First-principles data

According to DFT (LDA), tetragonal Mn2PtPdNi2 (P4/mmm) (pressurized to 2 GPa) has a D(E) averaged from about 0.2 eV below to about 0.2 eV above E_F of 1.364 states/eV per atom, a spin polarization near E_F of 10.94 %, a maximum local spin moment of 3.151 μB and an element-resolved orbital moment for the most magnetic element of 0.014 μB.

According to SCAN, tetragonal NbNi2Si2 (I4/mmm) has a D(E) averaged from about 0.2 eV below to about 0.2 eV above E_F of 0.546 states/eV per atom.

According to DFT-PBEsol, tetragonal ZrPd5Ga (P4/mmm) (+2% strain along [001], no Poisson relaxation) has a D(E) averaged from about 0.2 eV below to about 0.2 eV above E_F of 0.185 states/eV per atom, an E_strain of 4.280 meV per atom and a uniaxial normal stress (compression negative) of 4.211 GPa.

According to DFT (LDA), Nb4GaC2As (P-6m2) (at 3 GPa) has a D(E) averaged from about 0.2 eV below to about 0.2 eV above E_F of 0.346 states/eV per atom.

According to DFT-r2SCAN, ZrPdAuIn (F-43m) (-2% biaxial strain in the (111) plane) has a D(E) averaged from about 0.2 eV below to about 0.2 eV above E_F of 0.416 states/eV per atom, an average Fermi velocity of 6.131 10⁵ m/s, an E_strain of 12.12 meV per atom and an average in-plane normal stress (+ tensile, − compressive) of -5.176 GPa.

According to DFT-HSE06, rhombohedral InGeSb (R3m) has a D(E) averaged from about 0.2 eV below to about 0.2 eV above E_F of 0.363 states/eV per atom.

At the DFT-r2SCAN level, rhombohedral Co5Pd2Ni (R3m) (remark: doubtful: the average over energy may be far from the value at the Fermi level itself, and can even change the other way) shows a D(E) averaged from about 0.2 eV below to about 0.2 eV above E_F of 0.906 states/eV per atom.

According to DFT (LDA), orthorhombic Sc4In3Te (Cmmm) (same cell size and shape as Sc4Bi3Te) has a D(E) averaged from about 0.2 eV below to about 0.2 eV above E_F of 0.845 states/eV per atom.

At the optPBE-vdW level, monoclinic Y3Mg4Al2 (C2/m) (same cell size and shape as Y3In4Al2) shows a D(E) averaged from about 0.2 eV below to about 0.2 eV above E_F of 0.723 states/eV per atom.

According to DFT-r2SCAN, NbIr2Co (Amm2) has a D(E) averaged from about 0.2 eV below to about 0.2 eV above E_F of 0.553 states/eV per atom, a polycrystalline shear modulus in the Voigt-Reuss-Hill approximation of 165.9 GPa, an aggregate Young's modulus Y (VRH) of 421.9 GPa, a Hill-averaged Poisson ratio of 0.272, a longitudinal sound velocity v_l (polycrystalline) of 5.760 km/s and an isotropic aggregate V_S of 3.225 km/s.

At the DFT-r2SCAN level, cubic TaNbNiAl (F-43m) shows a D(E) averaged from about 0.2 eV below to about 0.2 eV above E_F of 1.435 states/eV per atom, an average Fermi velocity of 2.132 10⁵ m/s, a polycrystalline shear modulus in the Voigt-Reuss-Hill approximation of 22.63 GPa, an aggregate Young's modulus Y (VRH) of 64.91 GPa, a single-crystal elastic constant C11 of 194.1 GPa and a single-crystal elastic constant C12 of 148.6 GPa.

At the DFT-HSE06 level, tetragonal Ag4Cu3 (I4/mmm) shows a D(E) averaged from about 0.2 eV below to about 0.2 eV above E_F of 0.241 states/eV per atom.

According to DFT-r2SCAN, cubic TaF3Cl (Pm-3m) (remark: doubtful) has a D(E) averaged from about 0.2 eV below to about 0.2 eV above E_F of 0.369 states/eV per atom.

At the DFT-r2SCAN level, theta-Al2Cu (I4/mcm) ((100)-plane biaxial strain: -1.2%) shows a D(E) averaged from about 0.2 eV below to about 0.2 eV above E_F of 0.307 states/eV per atom, an E_strain of 2.936 meV per atom and an average in-plane normal stress (+ tensile, − compressive) of -2.926 GPa.

At the r2SCAN+SOC level, tetragonal LaRhAl4Si2 (P4/mmm) shows a D(E) averaged from about 0.2 eV below to about 0.2 eV above E_F of 0.284 states/eV per atom.

At the DFT-PBEsol level, rhombohedral KAgCl3 (R-3c) ((0001)-plane biaxial strain: +0.8%) shows a D(E) averaged from about 0.2 eV below to about 0.2 eV above E_F of 0.258 states/eV per atom, an E_strain of 0.430 meV per atom and an average in-plane normal stress (+ tensile, − compressive) of 0.383 GPa.